## HfNbCN in R3m, (11-20) surface, 6.4 Å film
PBE results
work function: 3.6 eV

## trigonal PbSiC2(11-20) slab in P3m1, trigonal, slab thickness = 6.8 Å
PBE results
ionization potential: 4.8 eV

## RbBa2PCl2 in P-6m2, (11-20) surface, 4.5 Å film
PBEsol results
mean distance to the nearest neighbour: 3.037 Å
distance between the film's outermost nuclei: 2.322 Å
shortest distance between two atoms: 2.970 Å

## HfZrC2 in P4/mmm, neutral Zr vacancy, 32-atom cell
PBEsol results
density of states within about 0.4 eV of the Fermi level: 0.251 states/eV per atom